First-principles data

When the (0001) surface of telluronevskite (Bi3TeSe2) in P-3m1 is calculated with r2SCAN+rVV10, the E_vac − E_F is 4.48 eV.
We ran DFT-HSE06 on C2N2 in Pbca and found that its computed band gap is 5.91 eV.
When TmCuW₂O₈ in P2/c is calculated with DFT-HSE06 (remark: 4f moments left out), the magnetization M is 0.00 μ_B/atom.
When Mg₈Ga₁₅AlSi₈As₃₂ in I4̄ is calculated with r2SCANh, the computed band gap in the presence of spin-orbit coupling is 1.64 eV, the ρ is 4.39 g/cc and the decomposition energy ΔE_d (compound minus competing phases) is 14 meV atom⁻¹.
When Mg₃₂Nb₁₅AsO₇₂ in P3 is calculated with DFT-r2SCAN, the cell volume per atom is 10.7 Å³ per atom.
When YPd₅Ga₂ in I4/mmm is calculated with DFT-r2SCAN, the E_form is -0.79 eV/atom.
We ran an optimally tuned hybrid with spin-orbit coupling on La₅B₄N₉ in Pbcm and found that its computed band gap is 2.28 eV.
When ScZr₄N₅ in I4/m is calculated with DFT-r2SCAN, the bulk modulus B_0 is 255 GPa.
When keatite (SiO₂) is calculated with DFT-r2SCAN, the magnetization M is 0.00 μ_B/atom.
We ran r2SCAN+U on Zn₃Mn₉O₁₆ in P4̄m2 and found that its energy to create one oxygen vacancy on a crystal facet is 3.15 eV.
When the (010) surface of Hf2Ti3Ga4 in Cmcm is calculated with DFT-r2SCAN, the E_vac − E_F is 3.88 eV.
We ran r2SCAN+rVV10 on Bi₂₄PtSb₇Se₄₈ in Cm (remark: the magnetic order is undecided) and found that its maximum on-site magnetic moment is 0.33 μB, its μ_0M is 0.00 T and its lowest energy among non-FM spin configurations, referenced to FM is 0.0 meV per magnetic atom.